DFT results

α-cristobalite SiO2(101) with 4.9 single silanols per nm², reaction O-GaEt2* + H2O2 → O-GaEt(OEt)* + H2O (oxidant's insertion; following O-H* + GaEt3 → O-GaEt2* + C2H6; the grafted Ga is bonded to one O and one OH of the surface), 1.63 nm² cell by RPBE//r²SCAN+rVV10 (remark: not checked against measurements) -> adsorption energy before reaction (negative if bound) -0.26 eV, reaction energy (from the separated reactants to the separated products) -3.29 eV, reaction energy (from the separated reactants to the separated products, at the best site found) -3.56 eV, reaction energy (from the separated reactants to the adsorbed products, before desorption) -3.29 eV, desorption energy of the gaseous product 0.00 eV